Simulation summary

Task: estimate the r2SCAN+U result for Na2Mn2Fe(PO4)3 (C2).
Answer: calculated E_gap 0.88 eV